Crystal	Space group	Case	expt.	Theory	Remark	Result
rhombohedral WSTe	R3m, rhombohedral	atomically thin sheet, N = 2 layers	-	HISS	-	theoretical minimum direct band gap 2.174 eV; hole eff. mass (directional harmonic avg.) 0.563 mₑ
monoclinic Sr<sub>2</sub>Pt<sub>2</sub>Al<sub>3</sub>(100) surface	C2/m, monoclinic	4.9 Å slab	-	PET-OMat-S (machine-learned potential)	-	surface energy per unit area 0.77 J/m^2
tetragonal V<sub>3</sub>Mo<sub>2</sub>Rh	P4/mmm, tetragonal	-	-	r2SCAN+SOC	doubtful: it includes the strain energy of another functional's geometry	E<sub>form</sub> -0.22 eV atom⁻¹
monoclinic CoPt<sub>2</sub>Ni<sub>4</sub>(100) surface	C2/m, monoclinic	8.4 Å slab	-	HSE06	doubtful	work function φ 4.39 eV
monoclinic Hf<sub>2</sub>TaS<sub>3</sub>Te<sub>3</sub>	Cm, monoclinic	atomically thin sheet, 1-layer-thick film	-	r2SCAN+D3(BJ)	doubtful	work function φ 4.70 eV
tetragonal Ti<sub>6</sub>In<sub>2</sub>N	P4/mmm, tetragonal	-	-	HSE06	-	bulk elastic modulus 141 GPa
triclinic InSnSe<sub>3</sub>	P-1, triclinic	-	-	PBEsol	-	Debye temperature from elastic constants 161.7 K
Pt2AuZn7	P3m1	Ni substituting for Pt (8-fold site), 1 in 6	-	r2SCAN-L	doubtful: it includes the strain energy of another functional's geometry	energy of substitution 1.38 eV
LaAuIn	Pnma	(010) surface, 9.6 Å film	-	r²SCAN	-	mean nearest-neighbour distance 2.926 Å; geometric slab thickness excluding atomic radii 7.736 Å; shortest interatomic distance 2.765 Å
ScPtAgIn	-	(110)-oriented slab, ~12 Å thick, outermost Ag replaced by Li	-	HSE06	-	theoretical band gap E<sub>g</sub> 0.00 eV
TaWSi4	P4/mmm	(110) surface, 11.4 Å film	-	HSE06	-	theoretical band gap E<sub>g</sub> 0.00 eV
tetragonal Cu<sub>2</sub>InAlS<sub>4</sub>(100) surface	I-42m, tetragonal	8.1 Å slab	-	WC	-	electron affinity (EA) 4.08 eV
Cu2CdGeSe2Te2	Fmm2	-	-	r²SCAN	-	E<sub>form</sub> -0.30 eV atom⁻¹
hexagonal Ti<sub>2</sub>InN(10-10) surface	P6<sub>3</sub>/mmc, hexagonal	5.3 Å slab	bulk Ti2InN (Cr2AlC type, P63/mmc): band gap = 0 eV (a metal, no gap)	HISS	-	theoretical band gap E<sub>g</sub> 0.00 eV
tetragonal SrPt<sub>2</sub>ZnGe	I-4m2, tetragonal	-	-	r2SCAN+SOC	-	density of electronic states g(E) within roughly 0.2 eV on either side of the Fermi level 0.500 states/eV per atom
orthorhombic TiSe(110) surface	Pnma, orthorhombic	4.5 Å slab	-	r²SCAN	-	surface energy per unit area 1.07 J/m^2